mono-F-terminated Si(100)-(2×1) (one F bonded to each dimer atom), etch step (*Si)2(*SiF)SiF + H(g) → (*Si)(*SiF)SiHF + *Si• (H• breaking the Si-Si back bond), 1.18 nm² cell; r2SCAN+rVV10; length of the new Si-H bond in the product: 1.48 Å
amorphous HfO2 with 6.7 OH per nm², reaction O-H* + HfCp(NMe2)3 → O-Hf(C5H5)(NMe2)2* + HNMe2 (HfCp(NMe2)3 = (cyclopentadienyl)tris(dimethylamido)hafnium) at a full inhibitor layer of 3-hexyne (bound by hexyne + H* → C6H11*; 2.5 per nm²), 1.19 nm² cell, gas at 10 Pa; transition-state theory on ωB97M-V//r2SCAN+rVV10 (remark: not checked against measurements; a surface atom is drawn up, over an unknown barrier; an unconfirmed saddle; one patch of a glass that a learned potential made; with estimated vibrations); Arrhenius activation energy of the reaction from the adsorbed state (250 °C): 2.12 eV; log10 of the rate constant of the reaction from the adsorbed state in s⁻¹ (250 °C): -12.3; log10 of the reverse rate constant in s⁻¹ (250 °C): 5.4; log10 of the reaction probability per collision (250 °C): -24.0
amorphous In-Ga-Zn oxide (In:Ga:Zn = 10:1:1), O atom (bonded to 4 In at 2.08 to 2.27 Å), defect-free, quenched sample 1; r2SCAN with semicore states (remark: such values missed their lab check; a learned potential made the glass); quadrupole coupling C_Q of ¹⁷O: 2.02 MHz
a free-standing (112) film of 7 cation layers cut from tetragonal (P42/nmc) Hf0.5Zr0.5O2, indexed on a 3.6 × 3.6 × 5.2 Å cell, Hf and Zr in alternate planes, bare; r2SCAN+rVV10 (remark: not checked against measurements; the film left that phase as it relaxed, and what it became depends on the search); excess energy per surface area (mean of both faces, relative to the crystal): 1.902 J/m²; energy relative to the bulk monoclinic (P21/c) phase: 716.9 meV per cation; magnitude of the difference between its faces' vacuum levels: 0.01 eV
polar orthorhombic (Pca21) ZrO2 with Ga on 12.5% of the cation sites and compensating vacancies on 3.12% of the O sites, (001) film at 0% biaxial strain, one quasi-random Zr28Ga4O62 cell, single domain, axis 1 the long one and 3 along the polarization as counted from fluorite; PBEsol (remark: not checked against measurements; the polar phase is strongly distorted); piezoelectric constant d33,f of a clamped film (along its normal): -3.06 pm/V
a-InGaZnO<sub>4</sub>, O atom (bonded to 2 Ga and 1 Zn; 3.61 Å from the defect) at interstitial H (charge -1; as a hydroxyl; nearest metals Ga at 2.2 Å, Ga at 2.5 Å, Ga at 2.7 Å, Zn at 2.8 Å and In at 3.0 Å); LAK on r2SCAN geometries (remark: such values missed their lab check; a learned potential made the glass; metals trap two of the electrons, and in HSE06 such forms are almost never as stable as charge +1; includes a lasting rearrangement of the glass; the sign means little, as η is near 1); quadrupole coupling C_Q of ¹⁷O: 3.75 MHz
Pt_3 cluster on α-Al<sub>2</sub>O<sub>3</sub>(0001) hydroxylated with 15.3 bridging OH per nm², lowest heaped or upright form; r2SCAN+rVV10; shortest Pt-Pt distance within the cluster: 2.39 Å; shortest distance to a surface H atom: 2.08 Å; net Bader charge on the cluster: -0.14 e; net Hirshfeld spin moment on the cluster: 2.0 μB; adhesion energy against the free cluster frozen in this shape (positive if bound): 2.83 eV
surface decomposition of CH<sub>3</sub>NH* to CH<sub>3</sub>N* + H* on the Al termination of RuAl(100); rev-vdW-DF2 (remark: not checked against measurements); reaction energy (each species adsorbed separately): 0.61 eV
a-Ga<sub>2</sub>O<sub>3</sub>, O atom (bonded to 3 Ga at 1.83 to 1.90 Å) (the higher in coupling of 2 such), defect-free, quenched sample 4; HSE06 on r2SCAN geometries (remark: such values missed their lab check; a learned potential made the glass); quadrupole coupling C_Q of ¹⁷O: 5.43 MHz
B2 RhBe; r²SCAN; lattice constant a: 2.765 Å; vs lab value: a = 2.739 Å (CsCl type, X-ray diffraction)
bare (110) face of molybdenum, H2 adsorbed on a full inhibitor layer of pyrrole (bound by pyrrole → C4H4N* + ½ H2; 4.6 per nm²), 1.54 nm² cell; optB88-vdW//r2SCAN+rVV10 (remark: r2SCAN+rVV10 missed its lab check on layers' densities and losses); molecular adsorption energy (negative if bound): -0.10 eV
AlCl3 on H-terminated 4H-SiC(0001), all top-layer Si dangling bonds capped by H, not dissociated, surface concentration 1.02E14 cm-2; CCSD(T)-corrected RPA+rSE//r2SCAN+rVV10 (remark: not checked against measurements; counts from the monomer, though the vapour can be largely dimers); adsorption energy (negative if bound): -0.39 eV
monoclinic (P21/c) HfO2 with La on 6.25% of the cation sites and Nb on 6.25% of the cation sites, stress-free, one quasi-random Hf28La2Nb2O64 cell; LDA; mean static permittivity (at fixed strain): 19.2; lowest principal static permittivity (at fixed strain): 15.4; middle principal static permittivity (at fixed strain): 20.1; highest principal static permittivity (at fixed strain): 22.1
removal of the CF<sub>3</sub>C(O)CC(CF<sub>3</sub>)O ligand from adsorbed Ru(CF<sub>3</sub>C(O)CC(CF<sub>3</sub>)O) on Ru(0001) to form Ru* + CF<sub>3</sub>C(O)CC(CF<sub>3</sub>)O*; RPBE//rev-vdW-DF2 (remark: the saddle has no imaginary mode on a rigid slab); activation barrier from the adsorbed reactant: 0.38 eV
the aqueous oxidation of the Ge-Si bond of GeH(OH)2-SiH3 (a cluster model of SiGe) by HO2⁻, 3 further explicit waters, etchant at 1 mol/L, multistep oxidation; ωB97M-V/C-PCM//B3LYP-D4 (remark: this method missed its lab check; the change with temperature is unreliable; ωB97M-V's barriers for Ge and SiGe are far above those from measured etch rates); log10 of the Eyring rate per bond in s⁻¹ (80 °C, 1 mol/L of etchant): 8.9
amorphous mixed oxide of indium, gallium and zinc in the atomic proportions 3:1:2, Zn atom (bonded to 4 O and 1 H; to 4 O without the defect; 1.72 Å from the defect) at interstitial H (charge -1; as H on metal; nearest metals Zn at 1.7 Å, Zn at 1.7 Å, In at 3.0 Å, In at 3.2 Å and Ga at 3.3 Å); r²SCAN (remark: not checked against measurements; a learned potential made the glass; the structure isn't a minimum in HSE06; usually not the lowest form at this charge; includes a lasting rearrangement of the glass; without the cell's charged background, about 0.2 eV higher per unit of positive charge; with the core hole its sign may differ); initial-state Zn 1s binding-energy shift (relative to its element's mean in the defect-free film): 0.20 eV; initial-state Zn 1s binding-energy shift (relative to the same atom without the defect): 0.10 eV